DFT results

amorphous In-Ga mixed oxide with a molar In-to-Ga ratio of 1:5, Ga atom (bonded to 4 O; 2.33 Å from the defect) at interstitial H (charge +1; as a hydroxyl; nearest metals Ga at 2.3 Å, Ga at 2.5 Å, Ga at 2.6 Å, Ga at 3.0 Å and Ga at 3.2 Å) by r2SCAN (remark: not checked against measurements; a learned potential made the glass; without the cell's charged background, about 0.2 eV higher per unit of positive charge; with the core hole its sign may differ) → Ga 1s binding energy shift in the initial-state approximation, relative to the Ga mean in the pristine film 0.28 eV, initial-state Ga 1s core-level binding energy shift relative to the same atom in the defect-free structure 0.72 eV
amorphous Ga-Zn mixed oxide with a molar Ga-to-Zn ratio of 2:1, Ga atom (bonded to 5 O; to 4 O without the defect; 3.71 Å from the defect) at interstitial H (charge -1; as H on metal; nearest metals Ga at 1.5 Å, Ga at 2.6 Å, Ga at 2.8 Å, Ga at 3.1 Å and Zn at 3.1 Å) by r2SCAN (remark: not checked against measurements; a learned potential made the glass; usually not the lowest form at this charge; includes a lasting rearrangement of the glass; without the cell's charged background, about 0.2 eV higher per unit of positive charge; with the core hole its sign may differ) → Ga 1s binding energy shift in the initial-state approximation, relative to the Ga mean in the pristine film 0.07 eV, initial-state Ga 1s core-level binding energy shift relative to the same atom in the defect-free structure -0.30 eV
amorphous In-Ga mixed oxide with a molar In-to-Ga ratio of 1:2, Ga atom (bonded to 4 O; 3.14 Å from the defect) at interstitial H (charge -1; as H on metal; nearest metals Ga at 1.6 Å, Ga at 1.8 Å, Ga at 2.9 Å, Ga at 3.1 Å and In at 3.2 Å) by r2SCAN (remark: not checked against measurements; a learned potential made the glass; usually not the lowest form at this charge; includes a lasting rearrangement of the glass; without the cell's charged background, about 0.2 eV higher per unit of positive charge; with the core hole its sign may differ) → Ga 1s binding energy shift in the initial-state approximation, relative to the Ga mean in the pristine film -0.18 eV, initial-state Ga 1s core-level binding energy shift relative to the same atom in the defect-free structure -0.02 eV
amorphous Ga-Zn oxide (Ga:Zn = 1:2), Ga atom (bonded to 4 O; 3.80 Å from the defect) at interstitial H (charge -1; as a hydroxyl; nearest metals Zn at 2.5 Å, Ga at 2.5 Å, Zn at 2.6 Å, Zn at 2.7 Å and Zn at 3.0 Å) by r2SCAN (remark: not checked against measurements; a learned potential made the glass; metals trap two of the electrons, and in HSE06 such forms are almost never as stable as charge +1; includes a lasting rearrangement of the glass; without the cell's charged background, about 0.2 eV higher per unit of positive charge; with the core hole its sign may differ) → Ga 1s binding energy shift in the initial-state approximation, relative to the Ga mean in the pristine film -0.17 eV, initial-state Ga 1s core-level binding energy shift relative to the same atom in the defect-free structure 0.02 eV
amorphous phase of InGaZnO4 (270 K/ps quench), Ga atom (bonded to 5 O; 3.35 Å from the defect) at interstitial H (charge +1; as a hydroxyl; nearest metals Ga at 2.4 Å, Zn at 2.5 Å, Ga at 3.2 Å, Ga at 3.3 Å and In at 3.4 Å) by r2SCAN (remark: not checked against measurements; a learned potential made the glass; without the cell's charged background, about 0.2 eV higher per unit of positive charge; with the core hole its sign may differ) → Ga 1s binding energy shift in the initial-state approximation, relative to the Ga mean in the pristine film 0.02 eV, initial-state Ga 1s core-level binding energy shift relative to the same atom in the defect-free structure 0.06 eV
a-InGaZnO (In:Ga:Zn = 1:2:1), Ga atom (neighbours O at 1.79, 1.85, 1.85 and 2.00 Å; nearest metal Ga at 2.84 Å; 3.05 Å from the defect) at an O vacancy (charge +2; the missing O was bonded to 1 In and 2 Ga; nearest metals Ga at 2.0 Å, In at 2.4 Å, Ga at 3.0 Å, Ga at 3.1 Å and Ga at 3.2 Å) by r2SCAN (remark: not checked against measurements; a learned potential made the glass; without the cell's charged background, about 0.2 eV higher per unit of positive charge; with the core hole its sign may differ) → Ga 1s binding energy shift in the initial-state approximation, relative to the Ga mean in the pristine film 0.27 eV, initial-state Ga 1s core-level binding energy shift relative to the same atom in the defect-free structure 0.57 eV
a-InGaZnO (In:Ga:Zn = 4:1:1), Ga atom (neighbours O at 1.86, 1.88 and 1.94 Å; H at 1.55 Å; nearest metal In at 3.01 Å; 1.55 Å from the defect) at an O vacancy holding one H (charge -1; as H on metal; the missing O was bonded to 1 In and 2 Ga; nearest metals Ga at 1.6 Å, In at 1.7 Å, Ga at 2.1 Å, In at 3.5 Å and In at 3.6 Å) by r2SCAN (remark: not checked against measurements; a learned potential made the glass; it may ionize in a larger cell; metals trap two of the electrons, and in HSE06 such forms are almost never as stable as charge +1; without the cell's charged background, about 0.2 eV higher per unit of positive charge; with the core hole its sign may differ) → Ga 1s binding energy shift in the initial-state approximation, relative to the Ga mean in the pristine film 0.14 eV, initial-state Ga 1s core-level binding energy shift relative to the same atom in the defect-free structure 0.03 eV
amorphous In-Ga mixed oxide with a molar In-to-Ga ratio of 1:1, Ga atom (bonded to 4 O; 2.70 Å from the defect) at an O vacancy (charge +2; the missing O was bonded to 3 In and 1 Ga; nearest metals In at 2.4 Å, In at 2.5 Å, Ga at 2.7 Å, In at 2.7 Å and Ga at 3.2 Å) by r2SCAN (remark: not checked against measurements; a learned potential made the glass; the structure isn't a minimum in HSE06; without the cell's charged background, about 0.2 eV higher per unit of positive charge; with the core hole its sign may differ) → Ga 1s binding energy shift in the initial-state approximation, relative to the Ga mean in the pristine film 0.11 eV, initial-state Ga 1s core-level binding energy shift relative to the same atom in the defect-free structure 0.09 eV
amorphous Ga-Zn mixed oxide with a molar Ga-to-Zn ratio of 5:1, Ga atom (with a share of the trapped electrons; neighbours O at 1.94, 1.96 and 1.98 Å; nearest metal Ga at 2.87 Å; 1.65 Å from the defect) at an O vacancy (charge 0; the missing O was bonded to 3 Ga; nearest metals Ga at 1.6 Å, Ga at 1.7 Å, Ga at 2.1 Å, Zn at 2.8 Å and Ga at 3.0 Å) by r2SCAN (remark: not checked against measurements; a learned potential made the glass; with the core hole its sign may differ) → Ga 1s binding energy shift in the initial-state approximation, relative to the Ga mean in the pristine film -0.24 eV, initial-state Ga 1s core-level binding energy shift relative to the same atom in the defect-free structure -0.23 eV
amorphous Ga-Zn mixed oxide with a molar Ga-to-Zn ratio of 1:1, Ga atom (bonded to 4 O; 2.30 Å from the defect) at interstitial H (charge +1; as a hydroxyl; nearest metals Ga at 2.3 Å, Zn at 2.4 Å, Zn at 2.5 Å, Ga at 2.7 Å and Ga at 2.8 Å) by r2SCAN (remark: not checked against measurements; a learned potential made the glass; without the cell's charged background, about 0.2 eV higher per unit of positive charge; with the core hole its sign may differ) → Ga 1s binding energy shift in the initial-state approximation, relative to the Ga mean in the pristine film 0.10 eV, initial-state Ga 1s core-level binding energy shift relative to the same atom in the defect-free structure 0.49 eV
a-InGaZnO (In:Ga:Zn = 2:1:2), Ga atom (bonded to 4 O; 3.10 Å from the defect) at interstitial H (charge -1; as H on metal; nearest metals Zn at 1.7 Å, Ga at 2.0 Å, Zn at 2.0 Å, Ga at 3.1 Å and Zn at 3.2 Å) by r2SCAN (remark: not checked against measurements; a learned potential made the glass; usually not the lowest form at this charge; without the cell's charged background, about 0.2 eV higher per unit of positive charge; with the core hole its sign may differ) → Ga 1s binding energy shift in the initial-state approximation, relative to the Ga mean in the pristine film -0.12 eV, initial-state Ga 1s core-level binding energy shift relative to the same atom in the defect-free structure -0.02 eV
amorphous Ga-Zn mixed oxide with a molar Ga-to-Zn ratio of 1:5, Ga atom (bonded to 4 O; 3.73 Å from the defect) at interstitial H (charge -1; as H on metal; nearest metals Zn at 1.7 Å, Zn at 1.8 Å, Zn at 2.8 Å, Zn at 3.3 Å and Zn at 3.4 Å) by r2SCAN (remark: not checked against measurements; a learned potential made the glass; usually not the lowest form at this charge; without the cell's charged background, about 0.2 eV higher per unit of positive charge; with the core hole its sign may differ) → Ga 1s binding energy shift in the initial-state approximation, relative to the Ga mean in the pristine film -0.51 eV, initial-state Ga 1s core-level binding energy shift relative to the same atom in the defect-free structure -0.01 eV
amorphous In-Ga-Zn oxide (In:Ga:Zn = 2:1:3), Ga atom (bonded to 4 O; 3.85 Å from the defect) at an O vacancy (charge 0; the missing O was bonded to 2 In and 1 Zn; nearest metals In at 1.7 Å, In at 2.2 Å, Zn at 2.4 Å, In at 3.0 Å and In at 3.1 Å) by r2SCAN (remark: not checked against measurements; a learned potential made the glass; with the core hole its sign may differ) → Ga 1s binding energy shift in the initial-state approximation, relative to the Ga mean in the pristine film 0.08 eV, initial-state Ga 1s core-level binding energy shift relative to the same atom in the defect-free structure 0.03 eV
a-InGaZnO (In:Ga:Zn = 1:4:1), Ga atom (bonded to 4 O; 2.84 Å from the defect) at an O vacancy (charge +2; the missing O was bonded to 2 Ga and 2 Zn; nearest metals Ga at 2.0 Å, Zn at 2.4 Å, Ga at 2.8 Å, Zn at 2.9 Å and Zn at 3.3 Å) by r2SCAN (remark: not checked against measurements; a learned potential made the glass; without the cell's charged background, about 0.2 eV higher per unit of positive charge; with the core hole its sign may differ) → Ga 1s binding energy shift in the initial-state approximation, relative to the Ga mean in the pristine film 0.47 eV, initial-state Ga 1s core-level binding energy shift relative to the same atom in the defect-free structure 0.14 eV
a-InGaZnO (In:Ga:Zn = 3:2:1), Ga atom (bonded to 4 O; 3.69 Å from the defect) at interstitial H (charge -1; as a hydroxyl; nearest metals In at 2.6 Å, Zn at 2.6 Å, In at 2.7 Å, Ga at 2.8 Å and Ga at 3.0 Å) by r2SCAN (remark: not checked against measurements; a learned potential made the glass; it may ionize in a larger cell; metals trap two of the electrons, and in HSE06 such forms are almost never as stable as charge +1; without the cell's charged background, about 0.2 eV higher per unit of positive charge; with the core hole its sign may differ) → Ga 1s binding energy shift in the initial-state approximation, relative to the Ga mean in the pristine film -0.08 eV, initial-state Ga 1s core-level binding energy shift relative to the same atom in the defect-free structure -0.01 eV
amorphous In-Ga mixed oxide with a molar In-to-Ga ratio of 3:1, Ga atom (bonded to 5 O; 2.43 Å from the defect) at an O vacancy (charge 0; the missing O was bonded to 3 In and 1 Ga; nearest metals In at 1.7 Å, In at 2.0 Å, Ga at 2.4 Å, In at 2.7 Å and In at 3.6 Å) by r2SCAN (remark: not checked against measurements; a learned potential made the glass; with the core hole its sign may differ) → Ga 1s binding energy shift in the initial-state approximation, relative to the Ga mean in the pristine film 0.44 eV, initial-state Ga 1s core-level binding energy shift relative to the same atom in the defect-free structure 0.31 eV
glassy Ga2O3, Ga atom (bonded to 4 O; 3.46 Å from the defect) at an O vacancy (charge 0; the missing O was bonded to 4 Ga; nearest metals Ga at 1.2 Å, Ga at 1.7 Å, Ga at 2.2 Å, Ga at 2.5 Å and Ga at 3.5 Å) by r2SCAN (remark: not checked against measurements; a learned potential made the glass; with the core hole its sign may differ) → Ga 1s binding energy shift in the initial-state approximation, relative to the Ga mean in the pristine film 0.03 eV, initial-state Ga 1s core-level binding energy shift relative to the same atom in the defect-free structure -0.12 eV
a-InGaZnO (In:Ga:Zn = 2:3:1), Ga atom (bonded to 5 O; 2.87 Å from the defect) at interstitial H (charge +1; as a hydroxyl; nearest metals Ga at 2.5 Å, In at 2.6 Å, Ga at 2.7 Å, In at 2.9 Å and Ga at 2.9 Å) by r2SCAN (remark: not checked against measurements; a learned potential made the glass; without the cell's charged background, about 0.2 eV higher per unit of positive charge; with the core hole its sign may differ) → Ga 1s binding energy shift in the initial-state approximation, relative to the Ga mean in the pristine film 0.37 eV, initial-state Ga 1s core-level binding energy shift relative to the same atom in the defect-free structure 0.14 eV
a-InGaZnO (In:Ga:Zn = 1:3:6), Ga atom (bonded to 4 O; 3.34 Å from the defect) at an O vacancy (charge +2; the missing O was bonded to 1 In and 3 Zn; nearest metals Zn at 2.0 Å, Zn at 2.0 Å, In at 2.4 Å, Zn at 2.5 Å and Zn at 2.9 Å) by r2SCAN (remark: not checked against measurements; a learned potential made the glass; without the cell's charged background, about 0.2 eV higher per unit of positive charge; with the core hole its sign may differ) → Ga 1s binding energy shift in the initial-state approximation, relative to the Ga mean in the pristine film -0.31 eV, initial-state Ga 1s core-level binding energy shift relative to the same atom in the defect-free structure 0.04 eV
a-InGaZnO (In:Ga:Zn = 1:3:2), Ga atom (bonded to 4 O; 3.17 Å from the defect) at interstitial H (charge +1; as a hydroxyl; nearest metals Ga at 2.4 Å, In at 2.6 Å, Ga at 2.7 Å, Zn at 2.9 Å and Ga at 3.2 Å) by r2SCAN (remark: not checked against measurements; a learned potential made the glass; without the cell's charged background, about 0.2 eV higher per unit of positive charge; with the core hole its sign may differ) → Ga 1s binding energy shift in the initial-state approximation, relative to the Ga mean in the pristine film 0.09 eV, initial-state Ga 1s core-level binding energy shift relative to the same atom in the defect-free structure 0.04 eV
amorphous In-Ga-Zn oxide (In:Ga:Zn = 1:1:2), Ga atom (bonded to 4 O; 3.35 Å from the defect) at an O vacancy (charge +2; the missing O was bonded to 2 In and 2 Zn; nearest metals Zn at 1.8 Å, In at 2.3 Å, In at 2.3 Å, Zn at 2.8 Å and Ga at 3.3 Å) by r2SCAN (remark: not checked against measurements; a learned potential made the glass; without the cell's charged background, about 0.2 eV higher per unit of positive charge; with the core hole its sign may differ) → Ga 1s binding energy shift in the initial-state approximation, relative to the Ga mean in the pristine film 0.02 eV, initial-state Ga 1s core-level binding energy shift relative to the same atom in the defect-free structure 0.47 eV
a-InGaZnO (In:Ga:Zn = 1:1:4), Ga atom (bonded to 4 O; 2.22 Å from the defect) at interstitial H (charge -1; as H on metal; nearest metals Zn at 1.6 Å, Ga at 2.2 Å, Ga at 2.6 Å, Ga at 3.0 Å and Zn at 3.1 Å) by r2SCAN (remark: not checked against measurements; a learned potential made the glass; usually not the lowest form at this charge; includes a lasting rearrangement of the glass; without the cell's charged background, about 0.2 eV higher per unit of positive charge; with the core hole its sign may differ) → Ga 1s binding energy shift in the initial-state approximation, relative to the Ga mean in the pristine film -0.08 eV, initial-state Ga 1s core-level binding energy shift relative to the same atom in the defect-free structure -0.12 eV